DFT results

At the r2SCAN+rVV10 level, free-standing wz-ZnO(0001) (bulk space group P6_3mc, thickness of 7 cation layers) (2×2 cell, with 2 × (OH⁻ added on the positive face and H⁺ added on the negative face) per 36 Å² cell) (remark: not checked against measurements) shows a mean cation Bader charge in cation layer 1 (counted from the polarization's positive face) of 1.29 e, a mean cation Bader charge in cation layer 2 (counted from the polarization's positive face) of 1.27 e, a mean cation Bader charge in cation layer 3 (counted from the polarization's positive face) of 1.27 e, a mean cation Bader charge in cation layer 4 (counted from the polarization's positive face) of 1.27 e, a mean cation Bader charge in cation layer 5 (counted from the polarization's positive face) of 1.27 e and a mean cation Bader charge in cation layer 6 (counted from the polarization's positive face) of 1.27 e.